Computed values

* rhombohedral perovskite AlLaO3, Hf dopant on an Al site adjacent to an O vacancy, most stable configuration of each charge state: hybrid DFT (HSE06) (remark: rough, as the host's stress is far from linear; the supercell may bias an open shell's anisotropy; not checked against measurements) change in formation energy at a hydrostatic volume change of -1.5% (charge -1, Fermi level at the valence band top) 254 meV, change in formation energy at a hydrostatic volume change of +1.5% (charge -1, Fermi level at the valence band top) -251 meV, change in formation energy at +2% biaxial strain in the (001) plane (charge -1, Fermi level at the valence band top) -643 meV
* wurtzite BeO (P63mc), Li dopant on a Be site adjacent to an O vacancy, most stable configuration of each charge state: hybrid DFT (HSE06) (remark: not checked against measurements) change in formation energy at a hydrostatic volume change of -1.5% (charge +1, Fermi level at the valence band top) 150 meV, change in formation energy at a hydrostatic volume change of +1.5% (charge +1, Fermi level at the valence band top) -156 meV, change in formation energy at -2% biaxial strain in the (001) plane (charge +1, Fermi level at the valence band top) 351 meV, change in formation energy at +2% biaxial strain in the (001) plane (charge +1, Fermi level at the valence band top) -321 meV, change in formation energy at -1% strain under uniaxial stress along [100] in the most favourable orientation (charge +1, Fermi level at the valence band top) 52 meV, change in formation energy at +1% strain under uniaxial stress along [100] in the most favourable orientation (charge +1, Fermi level at the valence band top) -80 meV
* zinc-blende GaP (F-43m), Zr dopant on a Ga site, most stable configuration of each charge state: hybrid DFT (HSE06) (remark: not checked against measurements) change in formation energy at a hydrostatic volume change of -1.5% (charge +1, Fermi level at the valence band top) 114 meV, change in formation energy at a hydrostatic volume change of +1.5% (charge +1, Fermi level at the valence band top) -109 meV, change in formation energy at -2% biaxial strain in the (001) plane in the most favourable orientation (charge +1, Fermi level at the valence band top) 235 meV, change in formation energy at +2% biaxial strain in the (001) plane in the most favourable orientation (charge +1, Fermi level at the valence band top) -44 meV, change in formation energy at -1% strain under uniaxial stress along [110] in the most favourable orientation (charge +1, Fermi level at the valence band top) 98 meV, change in formation energy at +1% strain under uniaxial stress along [110] in the most favourable orientation (charge +1, Fermi level at the valence band top) -11 meV
* diamond cubic Si, substitutional Au adjacent to interstitial F, most stable configuration of each charge state: hybrid DFT (HSE06) (remark: the spin is unsure) change in formation energy at a hydrostatic volume change of -1.5% (charge 0) 152 meV, change in formation energy at a hydrostatic volume change of +1.5% (charge 0) -150 meV, change in formation energy at -1% strain under uniaxial stress along [110] in the most favourable orientation (charge 0) 6 meV, change in formation energy at +1% strain under uniaxial stress along [110] in the most favourable orientation (charge 0) -122 meV
* 4H-SiC (P63mc), C antisite on the Si site adjacent to a S dopant on a C site, most stable configuration of each charge state: hybrid DFT (HSE06) (remark: not checked against measurements) change in formation energy at a hydrostatic volume change of -1.5% (charge +1, Fermi level at the valence band top) 33 meV, change in formation energy at a hydrostatic volume change of +1.5% (charge +1, Fermi level at the valence band top) -36 meV, change in formation energy at -2% biaxial strain in the (001) plane (charge +1, Fermi level at the valence band top) 261 meV, change in formation energy at +2% biaxial strain in the (001) plane (charge +1, Fermi level at the valence band top) -131 meV, change in formation energy at -1% strain under uniaxial stress along [100] in the most favourable orientation (charge +1, Fermi level at the valence band top) 18 meV, change in formation energy at +1% strain under uniaxial stress along [100] in the most favourable orientation (charge +1, Fermi level at the valence band top) -52 meV
* orthorhombic HfO2 (Pca21), Al dopant on a Hf site adjacent to a Ta dopant on a Hf site, most stable configuration of each charge state: hybrid DFT (HSE06) (remark: not checked against measurements) change in formation energy at a hydrostatic volume change of -1.5% (charge 0) -140 meV, change in formation energy at a hydrostatic volume change of +1.5% (charge 0) 113 meV, change in formation energy at -2% biaxial strain in the (001) plane (charge 0) -286 meV, change in formation energy at +2% biaxial strain in the (001) plane (charge 0) 52 meV, change in formation energy at -1% strain under uniaxial stress along [100] (charge 0) 8 meV, change in formation energy at +1% strain under uniaxial stress along [100] (charge 0) -31 meV
* ZrSiO4 (I41/amd), P on Si's site next to interstitial H, in its lowest form at each charge: hybrid DFT (HSE06) (remark: the pair may not be bound; not checked against measurements) change in formation energy at a hydrostatic volume change of -1.5% (charge +2, Fermi level at the valence band top) 28 meV, change in formation energy at a hydrostatic volume change of +1.5% (charge +2, Fermi level at the valence band top) -29 meV, change in formation energy at -2% biaxial strain in the (001) plane (charge +2, Fermi level at the valence band top) 107 meV, change in formation energy at +2% biaxial strain in the (001) plane (charge +2, Fermi level at the valence band top) -106 meV, change in formation energy at -1% strain under uniaxial stress along [100] in the most favourable orientation (charge +2, Fermi level at the valence band top) -5 meV, change in formation energy at +1% strain under uniaxial stress along [100] in the most favourable orientation (charge +2, Fermi level at the valence band top) -59 meV
* CuAu-I ordered In0.5Ga0.5As (P-4m2), S dopant on an As site adjacent to interstitial H, alloy with ordered site occupancies, energetically preferred defect structure taken separately for each charge: hybrid DFT (HSE06) (remark: not checked against measurements) change in formation energy at a hydrostatic volume change of -1.5% (charge 0) 26 meV, change in formation energy at a hydrostatic volume change of +1.5% (charge 0) -29 meV, change in formation energy at -2% biaxial strain in the (001) plane (charge 0) 67 meV, change in formation energy at +2% biaxial strain in the (001) plane (charge 0) -72 meV, change in formation energy at -1% strain under uniaxial stress along [100] of the tetragonal cell in the most favourable orientation (charge 0) -5 meV, change in formation energy at +1% strain under uniaxial stress along [100] of the tetragonal cell in the most favourable orientation (charge 0) -42 meV
* monoclinic ZrO2, Al dopant on a Zr site adjacent to a La dopant on a Zr site, most stable configuration of each charge state: hybrid DFT (HSE06) (remark: not checked against measurements) change in formation energy at a hydrostatic volume change of -1.5% (charge -2, Fermi level at the valence band top) 171 meV, change in formation energy at a hydrostatic volume change of +1.5% (charge -2, Fermi level at the valence band top) -143 meV, change in formation energy at -2% biaxial strain in the (001) plane (charge -2, Fermi level at the valence band top) 275 meV, change in formation energy at +2% biaxial strain in the (001) plane (charge -2, Fermi level at the valence band top) -238 meV, change in formation energy at -1% strain under uniaxial stress along [100] (charge -2, Fermi level at the valence band top) 120 meV, change in formation energy at +1% strain under uniaxial stress along [100] (charge -2, Fermi level at the valence band top) -120 meV
* sapphire (Al2O3), Mg dopant on an Al site adjacent to an Al vacancy, most stable configuration of each charge state: hybrid DFT (HSE06) (remark: the spin is unsure; the supercell may bias an open shell's anisotropy; not checked against measurements) change in formation energy at a hydrostatic volume change of -1.5% (charge -1, Fermi level at the valence band top) 150 meV, change in formation energy at a hydrostatic volume change of +1.5% (charge -1, Fermi level at the valence band top) -165 meV, change in formation energy at -2% biaxial strain in the (001) plane (charge -1, Fermi level at the valence band top) 274 meV, change in formation energy at +2% biaxial strain in the (001) plane (charge -1, Fermi level at the valence band top) -658 meV, change in formation energy at -1% strain under uniaxial stress along [100] in the most favourable orientation (charge -1, Fermi level at the valence band top) 9 meV, change in formation energy at +1% strain under uniaxial stress along [100] in the most favourable orientation (charge -1, Fermi level at the valence band top) -135 meV
* cubic diamond (C), substitutional As adjacent to substitutional Be, most stable configuration of each charge state: hybrid DFT (HSE06) change in formation energy at a hydrostatic volume change of -1.5% (charge -1, Fermi level at the valence band top) 612 meV, change in formation energy at a hydrostatic volume change of +1.5% (charge -1, Fermi level at the valence band top) -602 meV, change in formation energy at -2% biaxial strain in the (001) plane in the most favourable orientation (charge -1, Fermi level at the valence band top) 1296 meV, change in formation energy at +2% biaxial strain in the (001) plane in the most favourable orientation (charge -1, Fermi level at the valence band top) -1660 meV, change in formation energy at -1% strain under uniaxial stress along [110] in the most favourable orientation (charge -1, Fermi level at the valence band top) 282 meV, change in formation energy at +1% strain under uniaxial stress along [110] in the most favourable orientation (charge -1, Fermi level at the valence band top) -434 meV
* zinc-blende ZnSe (F-43m), In on Zn's site next to a vacancy of Se, in its lowest form at each charge: hybrid DFT (HSE06) (remark: not checked against measurements) change in formation energy at a hydrostatic volume change of -1.5% (charge +1, Fermi level at the valence band top) 34 meV, change in formation energy at a hydrostatic volume change of +1.5% (charge +1, Fermi level at the valence band top) -51 meV, change in formation energy at +2% biaxial strain in the (001) plane in the most favourable orientation (charge +1, Fermi level at the valence band top) 20 meV, change in formation energy at +1% strain under uniaxial stress along [110] in the most favourable orientation (charge +1, Fermi level at the valence band top) 2 meV